Calculated properties

With HSE06, we obtain for trigonal ordered Si0.5Sn0.5 in P-3m1 (remark: doubtful) a computed band gap of 0.90 eV.
Calculations on V4ZrS10 in P-3m1 with TASK yield a net moment of 0.27 μB/atom.
Calculations on trigonal W2ZrS5Te in P3m1 with rVV10 yield an elastic constant C33 of 53.34 GPa, an elastic constant C44 of 10.69 GPa and a Poisson's ratio (Hill average) of 0.279.
With r2SCAN+D3(BJ), we obtain for hexagonal chloroform (CHCl3) in P63 (at 3 GPa) (remark: doubtful) a hole mass (harmonic mean over directions) of 2.947 m_e.